Computed values

hydroxylated (101) face of α-cristobalite SiO₂ with 4.9 OH nm⁻² present as single silanols, band of the O-H stretch of OH bonded to Si (one mode per cell) at the reacting site after the step Ta-O-H* + HfCl4 → Ta-O-HfCl3* + HCl (earlier: TaCl5 binds at O-H and loses Cl as HCl, then H2O replaces the grafted group's Cl with OH, releasing HCl (four times)), A_cell = 1.6 nm² by r²SCAN+rVV10 (remark: not checked against measurements; the product may have lower forms) → infrared intensity (per cell, field normal to the surface) 3.6 km/mol